| crystal | system | theory | substitution energy E_sub [eV] |
|---|---|---|---|
| chalcopyrite magnesium silicon diphosphide | W substituting for Si, 1 in 10 | r2SCAN | 2.30 |